Within r2SCAN meta-GGA, La3IrGe2(101) (space group Pnma, orthorhombic) is found to have a surface formation energy of 0.71 J m⁻². Sc6Co2Al (space group Immm, orthorhombic) (NM calculation) was studied in r2SCAN meta-GGA, where its formation enthalpy equals -0.25 eV per atom. Sc2Ga (space group P6_3/mmc, hexagonal) (NM calculation) was studied in r2SCAN meta-GGA, where its crystallographic density D_x equals 4.35 g/cm³, its E_coh equals 4.16 eV per atom and its density of states at the Fermi energy equals 1.337 per eV per atom. Within r2SCAN meta-GGA, AlMoO4 (space group Cmmm, orthorhombic) is found to have a crystallographic density D_x of 5.23 g/cm³, an energy relative to competing phases of 41 meV/atom and an E_coh of 6.00 eV per atom. An interstitial sodium atom in wurtzite-stannite Cu2CdSiS4 was studied in r²SCAN, against HSE06's band edges, where its donor level below the CBM equals 0.25 eV and its deepest defect level measured from the nearest band edge equals 0.25 eV. Within r²SCAN+U, CrSnAsO6 (space group P42nm) is found to have a net magnetization of 0.00 μ_B/atom. Within r²SCAN0, Ca7Mg(O2)8 (space group P1, triclinic) is found to have a calculated energy band gap of 6.58 eV. Within r2SCAN meta-GGA, Ge2SiO6 (space group Ibam, orthorhombic) is found to have a self-trapped hole level depth of 2.20 eV and a self-trapped hole (STH) binding energy of 0.782 eV. Within r2SCAN meta-GGA, Ba16Cu15GaO24 (space group Cm) is found to have a crystallographic density D_x of 5.05 g/cm³, an energy relative to competing phases of 93 meV/atom and an E_coh of 4.73 eV per atom. A neutral iron vacancy in FeIr3 (space group Pm-3m, cubic) was studied in r2SCAN meta-GGA, where its ΔM_tot per vacancy equals 4.17 μ_B. Hf4NbN5 (space group I4/m, tetragonal) was studied in r2SCAN meta-GGA, where its shear modulus of elasticity equals 159 GPa and its Young modulus equals 403 GPa. SrV8O18 (space group P2/c, monoclinic) was studied in r²SCAN+U (remark: the magnetic order is undecided), where its net magnetization equals 0.00 μ_B/atom. Within r2SCAN meta-GGA, Zr12Ta8C20N (space group R3m, rhombohedral) (NM calculation) is found to have a calculated energy band gap of 0.00 eV. Within r2SCAN meta-GGA, TbTaO4 (terbium orthotantalate) (space group I4_1/a, tetragonal) is found to have a crystallographic density D_x of 8.98 g/cm³ and an energy relative to competing phases of 15 meV/atom. wolframite-type scandium orthotantalate(010) (space group P2/c, monoclinic) was studied in r²SCAN+rVV10, where its electron affinity (semilocal DFT) equals 2.82 eV and its ionization potential (semilocal DFT) equals 7.54 eV. Within HSEsol, Cs2PdI6 (space group I4/mmm) is found to have a calculated energy band gap of 1.37 eV.